Simulation summary

compound; space group; case; functional; result
BiSb3Se3Te3; #8; sheet, 1 layer; HSE06@PBE; calculated smallest direct gap 1.484 eV
VCoSi; F-43m; neutral Co-on-V antisite, 24-atom cell; WC; "calculated widest gap near the Fermi level 0.249 eV; calculated gap between filled and empty levels 0.000 eV"